r²SCAN predicts that a neutral Hg-on-Ag antisite (Hg_{Ag}) (site 1 of 2) in tetragonal silver tetraiodomercurate (calculated in a cell of 35 atoms) has a mean outward NN displacement Δr around the defect of 0.256 Å and a largest displacement of a host atom of 0.257 Å.
r²SCAN gives a neutral vacant Ag site (Va_{Ag}) (16-fold site) in SrAg₅ [F4̄3m] (calculated in a cell of 24 atoms) a mean outward NN displacement Δr around the defect of 0.015 Å and a largest displacement of a host atom of 0.076 Å.
r²SCAN gives a neutral S-on-Pd antisite (S_{Pd}) in PdSnS [Pca2₁] (calculated in a cell of 24 atoms) a mean outward NN displacement Δr around the defect of 0.172 Å and a largest displacement of a host atom of 0.245 Å.
GGA-PBEsol gives a neutral P vacancy in In2GaP2As [P-3m1] (24-atom cell) a mean outward NN displacement Δr around the defect of 0.127 Å and a largest displacement of a host atom of 0.189 Å.
HSE gives a neutral As-on-Sb antisite (As_{Sb}) in Al₅P₂AsSb₂ [Imm2] (calculated in a cell of 70 atoms) a mean outward NN displacement Δr around the defect of -0.143 Å and a largest displacement of a host atom of 0.149 Å.
r²SCAN gives a neutral vacant Mo site (Va_{Mo}) in D022 MoNi₃ (calculated in a cell of 36 atoms) a mean outward NN displacement Δr around the defect of -0.021 Å and a largest displacement of a host atom of 0.088 Å.
GGA-PBEsol predicts that a neutral vacant Li site (Va_{Li}) (site 1 of 3) in Li₃VOF₅ [P1] (calculated in a cell of 30 atoms) has a mean outward NN displacement Δr around the defect of 0.106 Å and a largest displacement of a host atom of 0.342 Å.
r²SCAN gives a neutral Hf-on-Cu antisite (Hf_{Cu}) in Hf₂Pd₂Cu₂InGa [P4̄m2] (calculated in a cell of 32 atoms) a mean outward NN displacement Δr around the defect of 0.030 Å and a largest displacement of a host atom of 0.120 Å.
r²SCAN predicts that a neutral vacant Ge site (Va_{Ge}) (site 2 of 2) in SnGe₅N₈ [I4̄] (calculated in a cell of 28 atoms) has a mean outward NN displacement Δr around the defect of 0.142 Å and a largest displacement of a host atom of 0.180 Å.
r²SCAN gives a neutral Ag-on-Au antisite (Ag_{Au}) (site 2 of 2) in Mg₂Sc₂Au₂AgZn [P4̄m2] (calculated in a cell of 32 atoms) a mean outward NN displacement Δr around the defect of 0.022 Å and a largest displacement of a host atom of 0.034 Å.
r²SCAN gives a neutral vacant Si site (Va_{Si}) (site 3 of 11) in Ge₄Si₁₁C [Pm] (calculated in a cell of 32 atoms) a mean outward NN displacement Δr around the defect of 0.384 Å and a largest displacement of a host atom of 0.653 Å.
r²SCAN+D3(BJ) predicts that a neutral vacant S site (Va_{S}) (site 5 of 5) in TaW₃S₅Se₃ [Pm] (calculated in a cell of 24 atoms) has a mean outward NN displacement Δr around the defect of -0.092 Å and a largest displacement of a host atom of 0.129 Å.
r²SCAN predicts that a neutral vacant Al site (Va_{Al}) (site 3 of 6) in GaAl₆P₄As₃ [R3m] (calculated in a cell of 42 atoms) has a mean outward NN displacement Δr around the defect of 0.043 Å and a largest displacement of a host atom of 0.059 Å.
r²SCAN gives a neutral vacant Pd site (Va_{Pd}) (site 2 of 5) in Pd₁₄InSb [P4/mmm] (calculated in a cell of 32 atoms) a mean outward NN displacement Δr around the defect of -0.031 Å and a largest displacement of a host atom of 0.045 Å.
r²SCAN predicts that a neutral vacant Se site (Va_{Se}) (next to 1 Ga and 3 Mn) in Mn₃GaVSe₈ [R3m] (calculated in a cell of 26 atoms) has a mean outward NN displacement Δr around the defect of -0.028 Å and a largest displacement of a host atom of 0.504 Å.
r²SCAN predicts that a neutral Ga-on-In antisite (8-fold site) in In5GaF8 [I-4] (28-atom cell) has a mean outward NN displacement Δr around the defect of -0.066 Å and a largest displacement of a host atom of 0.154 Å.
r²SCAN predicts that a neutral vacant Zr site (Va_{Zr}) in Hf₃Zr₃PdSb₂ [P31m] (calculated in a cell of 27 atoms) has a mean outward NN displacement Δr around the defect of -0.019 Å and a largest displacement of a host atom of 0.080 Å.
r²SCAN gives a neutral vacant O site (Va_{O}) (site 3 of 3) in ScVP₂O₈ [C2/m] (calculated in a cell of 36 atoms) a mean outward NN displacement Δr around the defect of -0.189 Å and a largest displacement of a host atom of 0.202 Å.
r²SCAN gives a neutral vacant Ga site (Va_{Ga}) (site 1 of 2) in Ga₄Al₃Sb₇ [R3] (calculated in a cell of 28 atoms) a mean outward NN displacement Δr around the defect of -0.249 Å and a largest displacement of a host atom of 0.269 Å.
r²SCAN gives a neutral Ta-on-Sn antisite (Ta_{Sn}) in Ta₆CoSn₂ [P31m] (calculated in a cell of 27 atoms) a mean outward NN displacement Δr around the defect of -0.022 Å and a largest displacement of a host atom of 0.176 Å.
HSE gives a neutral Tl-on-Ag antisite in Na2AgTlF6 [R3] (40-atom cell) a mean outward NN displacement Δr around the defect of 0.146 Å and a largest displacement of a host atom of 0.239 Å.
r²SCAN predicts that a neutral Mn-on-In antisite in MnCu4In [P63mc] (36-atom cell) has a mean outward NN displacement Δr around the defect of -0.036 Å and a largest displacement of a host atom of 0.051 Å.
r²SCAN predicts that a neutral vacant Zn site (Va_{Zn}) (site 1 of 3) in Ca₂Zn₄GeSi₃ [P4̄m2] (calculated in a cell of 30 atoms) has a mean outward NN displacement Δr around the defect of -0.042 Å and a largest displacement of a host atom of 0.100 Å.
r²SCAN+D3(BJ) gives a neutral vacant Nb site (Va_{Nb}) in NbS₂F₂ [P1̄] (calculated in a cell of 30 atoms) a mean outward NN displacement Δr around the defect of 0.291 Å and a largest displacement of a host atom of 0.759 Å.
r²SCAN predicts that a neutral Hf vacancy in HfZrCGe [P-6m2] (32-atom cell) has a mean outward NN displacement Δr around the defect of 0.137 Å and a largest displacement of a host atom of 0.138 Å.
r²SCAN predicts that a neutral vacant In site (Va_{In}) (12-fold site) in Ag₄CuIn [Cm] (calculated in a cell of 36 atoms) has a mean outward NN displacement Δr around the defect of -0.062 Å and a largest displacement of a host atom of 0.145 Å.
GGA-PBEsol gives a neutral Ca vacancy in Ca2ScPt4Si3 [C222] (30-atom cell) a mean outward NN displacement Δr around the defect of -0.016 Å and a largest displacement of a host atom of 0.166 Å.
r²SCAN gives a neutral F vacancy in Ba2F2BrI [P4mm] (24-atom cell) a mean outward NN displacement Δr around the defect of 0.039 Å and a largest displacement of a host atom of 0.064 Å.
r²SCAN gives a neutral S-on-Te antisite (S_{Te}) (site 2 of 2) in Pb₄SSeTe₂ [P2/m] (calculated in a cell of 32 atoms) a mean outward NN displacement Δr around the defect of -0.143 Å and a largest displacement of a host atom of 0.161 Å.
r²SCAN predicts that a neutral La vacancy in La2AgCu4Ge3 [P-4m2] (30-atom cell) has a mean outward NN displacement Δr around the defect of -0.028 Å and a largest displacement of a host atom of 0.142 Å.
r²SCAN predicts that a neutral Y-on-Pt antisite (Y_{Pt}) in YPtAuIn [F4̄3m] (calculated in a cell of 32 atoms) has a mean outward NN displacement Δr around the defect of 0.203 Å and a largest displacement of a host atom of 0.260 Å.
r²SCAN predicts that a neutral vacant Cu site (Va_{Cu}) (14-fold site) in MgTiCu₄ [P4/mmm] (calculated in a cell of 24 atoms) has a mean outward NN displacement Δr around the defect of -0.072 Å and a largest displacement of a host atom of 0.226 Å.